Relaxed structures from a DFT study of the etch step (*O)2SiF2 + ClF3(g) → (*O)SiF3 + *OClF2 (ClF3 breaking the Si-O back bond; once the site has reacted with 1 HF) on amorphous SiO2 with 4.1 F per nm²

They can include metastable forms, forms that only their symmetry keeps from distorting, and reference structures, such as a clean host or a free molecule. Many lattices were held, and may come from another functional. Learned potentials proposed many of the starting structures, and made any amorphous part.

A slab (1 Cl, 10 F, 7 H, 54 O and 29 Si atoms), relaxed in r2SCAN+rVV10 with the first 34 atoms held:
101
Lattice="12.0481 0 0 -0.1842 12.0409 0 0 0 25" pbc="T T F"
H 6.495 8.504 6
H 1.397 2.37 6.221
H 5.891 4.253 6.189
H 11.44 11.547 6.236
O 0.269 11.59 6.618
O 0.771 2.226 6.933
O 8.161 3.645 7.092
H 10.634 4.226 7.212
Si 6.606 3.958 7.436
Si 6.571 8.685 7.449
Si 0.771 0.764 7.654
O 7.192 10.182 7.744
H 2.94 4.14 7.884
Si 9.444 3.98 8.027
O 5.941 2.668 8.148
O 7.549 7.546 8.092
O 5.076 8.57 8.086
O 2.237 0.405 8.21
O 6.488 5.182 8.481
O 9.145 0.083 8.704
O 11.695 0.874 8.784
O 9.067 5.368 8.81
O 3.884 10.753 8.875
O 9.703 2.679 8.951
Si 7.654 6.183 8.968
Si 7.948 10.878 9
Si 3.326 0.06 9.346
Si 10.2 1.178 9.301
Si 4.285 9.267 9.312
O 8.806 9.659 9.647
O 2.968 8.441 9.835
O 6.863 11.426 10.101
O 5.329 9.28 10.562
O 2.308 11.819 10.685
Si 2.928 4.266 9.352
O 2.963 5.864 9.497
O 4.49 1.142 9.64
Si 5.329 2.518 9.633
O 4.296 3.694 10.007
O 1.692 3.578 10.183
O 7.354 6.483 10.526
O 6.622 2.727 10.596
Si 2.87 7.023 10.591
O 10.255 1.054 10.907
Si 9.29 9.535 11.194
O 1.462 6.792 11.363
O 10.846 9.889 11.37
O 4.175 7.036 11.565
Si 1.269 3.246 11.731
Si 7.162 11.535 11.708
O 11.705 3.074 11.824
O 9.013 8.06 11.772
Si 7.523 2.54 11.904
O 9.027 3.14 11.917
Si 5.001 8.403 11.925
Si 7.704 7.129 11.96
O 8.423 10.598 12.047
Si 10.368 2.188 12.068
Si 2.066 0.277 12.154
O 7.725 0.984 12.163
O 2.028 1.903 12.248
O 0.369 11.792 12.319
O 6.443 7.99 12.524
F 4.981 1.754 12.624
O 1.726 4.518 12.662
Si 11.665 10.409 12.662
Si 1.251 6.072 12.803
O 6.003 11.131 12.766
O 4.032 9.24 12.905
O 8.066 5.984 13.024
O 0.646 9.222 13.042
O 6.773 3.322 13.202
Cl 5.145 3.472 13.196
O 2.795 11.596 13.277
O 11.77 6.109 13.368
O 10.386 1.451 13.492
F 5.289 5.104 13.695
O 2.053 7.05 13.84
O 10.68 10.822 13.885
Si 3.441 10.29 13.989
Si 1.31 8.438 14.308
Si 6.066 11.262 14.387
Si 10.665 0.26 14.546
F 9.291 4.268 14.503
Si 8.619 5.69 14.496
O 6.593 0.703 14.902
Si 11.351 6.58 14.881
O 9.753 6.76 14.934
O 2.378 9.479 14.921
F 7.188 10.291 14.937
O 4.64 10.785 14.95
F 12.018 0.634 15.273
O 0.084 7.956 15.265
F 7.465 5.728 15.549
O 9.443 0.2 15.594
F 11.783 5.462 15.9
H 8.989 11.369 15.899
F 7.825 2.666 16.102
Si 6.764 1.534 16.262
F 5.395 2.219 16.608
F 7.151 0.587 17.449
